At the r2SCAN, quasi-harmonic to first order level, chalcopyrite-type SnZnP$_2$ shows a r2SCAN-calculated average linear thermal expansivity at room temperature of 6.2 10⁻⁶/K, a r²SCAN mean coefficient of linear thermal expansion (CLTE) between 300 and 1000 K of 7.0 10⁻⁶/K, a r2SCAN Grüneisen parameter γ at room temperature of 0.82, a thermal pressure coefficient αK_T at room temperature calculated with r²SCAN of 1.35 MPa/K, a r2SCAN a-axis CTE at room temperature of 6.1 10⁻⁶/K and an α$_b$ (300 K, r2SCAN) of 6.1 10⁻⁶/K.
According to r2SCAN+rVV10, quasi-harmonic to first order, AlSiTe$_3$ (P-31m) has a r2SCAN-calculated average linear thermal expansivity at room temperature of 10.6 10⁻⁶/K, a r²SCAN mean coefficient of linear thermal expansion (CLTE) between 300 and 1000 K of 11.0 10⁻⁶/K, a r2SCAN Grüneisen parameter γ at room temperature of 0.54 and a thermal pressure coefficient αK_T at room temperature calculated with r²SCAN of 0.71 MPa/K.
According to r2SCAN, quasi-harmonic to first order, AlMn$_3$C (Pm-3m) has a r2SCAN-calculated average linear thermal expansivity at room temperature of 8.4 10⁻⁶/K, a r²SCAN mean coefficient of linear thermal expansion (CLTE) between 300 and 1000 K of 9.5 10⁻⁶/K, a r2SCAN Grüneisen parameter γ at room temperature of 1.02 and a thermal pressure coefficient αK_T at room temperature calculated with r²SCAN of 2.87 MPa/K.
According to r2SCAN, quasi-harmonic to first order, B20 MnSi (P2$_1$3) has a r2SCAN-calculated average linear thermal expansivity at room temperature of 9.4 10⁻⁶/K, a r²SCAN mean coefficient of linear thermal expansion (CLTE) between 300 and 1000 K of 10.4 10⁻⁶/K, a r2SCAN Grüneisen parameter γ at room temperature of 1.61 and a thermal pressure coefficient αK_T at room temperature calculated with r²SCAN of 4.89 MPa/K.
According to r2SCAN, quasi-harmonic to first order, fcc Co has a r2SCAN-calculated average linear thermal expansivity at room temperature of 8.54 10⁻⁶/K, a r²SCAN mean coefficient of linear thermal expansion (CLTE) between 300 and 1000 K of 9.0 10⁻⁶/K, a r2SCAN Grüneisen parameter γ at room temperature of 1.47 and a thermal pressure coefficient αK_T at room temperature calculated with r²SCAN of 5.24 MPa/K. Measurements on it find a linear thermal expansion coefficient of 13.5 10⁻⁶/K (fcc). Measurements on Co (P63/mmc) find a Grüneisen parameter of 1.87 (298 K, from expansion, compressibility and heat capacity).
According to r2SCAN, quasi-harmonic to first order, rhombohedral AlNdO$_3$ has a r2SCAN-calculated average linear thermal expansivity at room temperature of 8.0 10⁻⁶/K, a r²SCAN mean coefficient of linear thermal expansion (CLTE) between 300 and 1000 K of 9.7 10⁻⁶/K, a r2SCAN Grüneisen parameter γ at room temperature of 1.70 and a thermal pressure coefficient αK_T at room temperature calculated with r²SCAN of 4.85 MPa/K. In experiments on AlNdO3 (R-3c), the linear thermal expansion coefficient is 10 10⁻⁶/K (trigonal, single crystal).
At the r2SCAN, quasi-harmonic to first order level, TiNi4P2 (P42/mnm) shows a r2SCAN-calculated average linear thermal expansivity at room temperature of 11.0 10⁻⁶/K, a r²SCAN mean coefficient of linear thermal expansion (CLTE) between 300 and 1000 K of 12.1 10⁻⁶/K, a r2SCAN Grüneisen parameter γ at room temperature of 2.08 and a thermal pressure coefficient αK_T at room temperature calculated with r²SCAN of 6.75 MPa/K.
According to r2SCAN, quasi-harmonic to first order, Ba2DyReO6 (Fm-3m) has a r2SCAN-calculated average linear thermal expansivity at room temperature of 8.4 10⁻⁶/K, a r²SCAN mean coefficient of linear thermal expansion (CLTE) between 300 and 1000 K of 9.5 10⁻⁶/K, a r2SCAN Grüneisen parameter γ at room temperature of 1.60 and a thermal pressure coefficient αK_T at room temperature calculated with r²SCAN of 3.85 MPa/K.